* substrate-free Hf0.5Zr0.5O2 film 8 cation layers thick, cut parallel to the (112) plane of the tetragonal P42/nmc crystal, 3.6 × 3.6 × 5.2 Å cell setting, Hf/Zr ordered in alternate layers, 1 O removed per 37 Å² of each surface and 2 F added per atom removed: r2SCAN+rVV10 (remark: not checked against measurements; it may have no barrier to the lower form; only metastable) ⟨d_bond⟩ in cation layer 7 from the higher-E_vac face 2.114 Å, ⟨d_bond⟩ in cation layer 8 from the higher-E_vac face 2.071 Å